Simulation summary

compound & space group & theory & result \\
\hline
Ca$_{10}$(AsO$_4$)$_6$S & P-3 & r2SCAN & n(S 3p) per atom summed over filled states 5.4; DOS-weighted average of E − E$_{VBM}$ over occupied S 3p states -0.19 eV \\
La2Ag3Al5 & Ibam & r2SCAN & n(La 5d) per atom summed over filled states 2.3; occupied La 5d band centre relative to E$_F$ -1.90 eV; n(La 4f) per atom summed over filled states 0.1; occupied La 4f band centre relative to E$_F$ -1.57 eV; n(Ag 4d) per atom summed over filled states 9.7; occupied Ag 4d band centre relative to E$_F$ -5.55 eV \\